Calculated properties

RPBE at r2SCAN's lattice gives S on Zn's site in zinc-blende ZnS (space group F-43m) (charge +2, Cs symmetry, local vibrational mode: the highest of 3 found about its light atoms, mainly a stretch of S-S) (remark: the structure may be metastable in r2SCAN; the ground state's spin is unsure; the defect has a further local mode, which wasn't calculated) a harmonic vibrational frequency (64-site supercell, single k-point) of 519 1/cm. RPBE//r2SCAN+rVV10 predicts that the reaction O-InEt2* + H2O → O-InEt(OH)* + C2H6 (co-reactant's ligand exchange; following O-H* + InEt3 → O-InEt2* + C2H6; the grafted In is bonded to one O and one OH of the surface) on hydroxylated wurtzite ZnO(0001) with 5.6×10¹⁴ cm⁻² bridging OH groups (1.08 nm² cell) (remark: not checked against measurements; the polar slab has an unscreened field) has an adsorption energy before reaction, E(adsorbed) − E(separated) of -0.79 eV, a reaction energy ΔE, separated reactants → separated products of -1.49 eV, an energy of the separated products relative to the separated reactants, at the best site found of -1.55 eV, a reaction energy from separated reactants to adsorbed products, before desorption of -1.17 eV and a desorption energy of the volatile product of -0.32 eV. PBEsol on HSE06 geometries gives a Ga dangling bond (backed by three As) with added F (charge 0; 0.6 Å into the In0.5Ga0.5As from the interface; nearest its centre are F at 1.0 Å, Ga at 1.0 Å and As at 2.5 Å) in a stack of Al₂O₃ film on the In₀.₅Ga₀.₅As(110) substrate (remark: atoms' shifts narrowly missed their lab check; one small model of the interface; the alloy is an ordered stand-in) a defect-induced O 1s BE shift without final-state effects (one atom 3.3 Å from the defect center, 3rd highest signed value of the 3 site types there) of -0.55 eV, a change in O 1s binding energy on introducing the defect (initial-state model, single-atom value, 2nd highest among 3 kinds of site 3.3 Å from the defect centre) of -0.46 eV, a defect-induced O 1s core-level binding energy shift (initial-state approximation, single atom at 3.3 Å from the defect centre, highest-valued of 3 groups there) of -0.02 eV, a defect-induced Al 2p core-level binding-energy shift without final-state effects, for an individual atom 3.3 Å from the defect centre of -0.09 eV, a defect-induced Ga 2p core-level binding-energy shift without final-state effects, for an individual atom 3.5 Å from the defect centre of -0.05 eV and a defect-induced O 1s core-level binding-energy shift without final-state effects, for an individual atom 3.5 Å from the defect centre of -0.02 eV. r2SCAN+rVV10 gives Hf₀.₅Zr₀.₅O₂:Y,F (P21/c monoclinic) with 3.12% cation-site Y and 1.56% anion-site F (stress-free, one quasi-random Zr16Hf15YO63F cell) an average dynamical charge of Y, Born (transverse) of 3.95 e, an average dynamical charge of Hf, Born (transverse) of 5.17 e, an average dynamical charge of Zr, Born (transverse) of 5.24 e, an average dynamical charge of O, Born (transverse) of -2.60 e and an average dynamical charge of F, Born (transverse) of -1.52 e. r2SCAN on r2SCAN+rVV10 geometries gives a surface O atom (bonded to 2 H and Al; donating an H bond to Cl, donating an H bond to O; level with the adsorbate-free surface's top heavy atom) beside intact adsorbed ZrCl4 on AlN(0001) with 75% OH and 25% H₂O on the top-layer Al sites (coverage 1.00 per nm²) (remark: the slab has an unscreened polarization field; the surface is metastable, as it has a lower form; partly dissociated, with a bond stretched by over 18%; a bond of the surface opens) a ground-state partial charge on O from Bader analysis of -1.45 e and a Bader charge of O with the core hole (hole charge included) of -0.89 e. HSE06 predicts that the complex formed by a F atom occupying an O lattice site and a F atom occupying an O lattice site (F_O–F_O) in HfZrO₄ (space group Pc, monoclinic) (polar orthorhombic phase, Hf and Zr in alternate (001) planes, charge +1, spin 1/2, on the O site with 1 Hf and 2 Zr at a mean 2.11 Å and the O site with 2 Hf and 1 Zr at a mean 2.11 Å, about C1 symmetry, nucleus: F with 2 Zr at 2.18 to 2.30 Å, 1 Hf at 2.23 Å and 1 O at 2.47 Å, part of the defect, 2.18 Å from the atom with the most spin) (remark: this charge is never the stable one; in a test radical the isotropic part was over 25% off the all-electron value) has a ¹⁹F hyperfine A-tensor eigenvalue with the smallest absolute value of -14.0 MHz, a middle-magnitude ¹⁹F HFC tensor principal component of -15.2 MHz, a principal fluorine-19 hyperfine coupling of greatest magnitude of 26.8 MHz and a core spin-polarization component of the ¹⁹F isotropic HFCC of -4.90 MHz. HSE06 predicts that a Bi atom occupying a Mg lattice site (Bi_Mg) in MgZn₇Se₈ (space group F4̄3m, cubic) (an ordered alloy, with the pure elements as reservoirs) (remark: not checked against measurements) has a formation energy for EF in the middle of the band gap of 3.47 eV, a defect charge state q (EF at midgap) of 1 e, an E_form at the VBM (q = +1) of 2.23 eV and an E_form at the VBM (q = 0) of 4.41 eV. harmonic transition-state theory on RPBE//rev-vdW-DF2 gives the dissociation of adsorbed Al(CH₃CH(CH₂)CH₃)2Br into adsorbed Al(CH₃CH(CH₂)CH₃)2 and adsorbed Br on Al-terminated D0₂₃-ZrAl₃(110) (remark: a lower path, on which other bonds change too, may exist) a log₁₀ of the forward rate constant kf (s⁻¹) at 200 °C of 10.7, a log₁₀ of the forward rate constant kf (s⁻¹) at 300 °C of 11.0, a log₁₀ of the forward rate constant kf (s⁻¹) at 400 °C of 11.2, a log10 of the site-normalized backward rate constant in s⁻¹ at unit coverages, 300 °C of 7.9 and a log10 of the reactive uptake coefficient per gas-surface collision at T = 300 °C of -6.5.